Computed values

transition-state theory on RPBE with r2SCAN+rVV10's prefactor predicts that an individual Re atom on the (100) surface of Cu (remark: the same calculation in r2SCAN+rVV10 missed its lab check on barriers; functionals disagree on its spin; the prefactor is assumed, and may be tenfold off) has a rate per path of exchange with a surface atom (25 °C) of 24000 s⁻¹, a rate per path of exchange with a surface atom (100 °C) of 990000 s⁻¹, a rate per path of exchange with a surface atom (250 °C) of 6.7e+07 s⁻¹ and a rate per path of exchange with a surface atom (400 °C) of 6.9e+08 s⁻¹.
transition-state theory on r2SCAN+rVV10 predicts that an isolated Mo adatom on Al(111) with 25% Ta in the top layer (remark: not checked against measurements; the added element's arrangement is assumed; the prefactor is assumed, and may be tenfold off) has a rate per path of exchange with a surface atom (25 °C) of 4.5e-06 s⁻¹, a rate per path of exchange with a surface atom (100 °C) of 0.022 s⁻¹, a rate per path of exchange with a surface atom (250 °C) of 350 s⁻¹ and a rate per path of exchange with a surface atom (400 °C) of 74000 s⁻¹.